Calculated properties

Compound  System  Method  P_sp (half the switching charge along c) [μC/cm²]
Ga-substituted wurtzite ZnO (cation-site fraction 8.33%) with compensating cation vacancies (cation-site fraction 4.17%)  stress-free, one Zn42Ga4O48 SQS, homogeneous ferroelectric reversal along the path through the layered-hexagonal nonpolar reference  r2SCAN  83.8